With HSE06 hybrid DFT, we obtain for interstitial H in amorphous InGaZnO4 of low density (5.24 g/cm³) (mean over samples, Fermi level at the conduction band minimum, against ½H2) (remark: a learned potential made the glass; the activation energy is too high, to judge by measurements) a lowest formation energy plus long-range migration barrier (charge +1) of 0.34 eV.
With HSE06 (relaxed in HSE06), we obtain for interstitial H in amorphous In-Hf-Zn oxide (In:Hf:Zn = 3:1:2) (145-atom sample no. 2, Fermi level at the conduction band minimum, against ½H2) (remark: a learned potential made the glass; the activation energy is too high, to judge by measurements on In-Ga-Zn oxides) a lowest formation energy plus long-range migration barrier (charge +1) of 0.44 eV.
With DD-PBE0, we obtain for interstitial H in amorphous In2O3 (in cells of 150 atoms) (150-atom model no. 2, EF = E_CBM, chemical potential from ½H2) (remark: a learned potential made the glass; the activation energy is too high, to judge by measurements on In-Ga-Zn oxides) a lowest formation energy plus long-range migration barrier (charge +1) of -0.14 eV.
With r2SCAN meta-GGA, we obtain for oxygen vacancy (V_O) in amorphous indium gallium oxide with In:Ga = 3:1 (180-atom model no. 6, EF = E_CBM, chemical potential from ½O2) (remark: a learned potential made the glass; not checked against measurements; corrected for the glass's own relaxation) a lowest formation energy plus long-range migration barrier (charge +2) of 2.71 eV.
Calculations on interstitial H in non-crystalline In-Ti oxide of metal ratio In:Ti = 5:1 (155-atom model no. 6, EF = E_CBM, chemical potential from ½H2) with r2SCAN meta-GGA (remark: a learned potential made the glass; the activation energy is too high, to judge by measurements on In-Ga-Zn oxides) yield a lowest formation energy plus long-range migration barrier (charge +1) of 0.10 eV.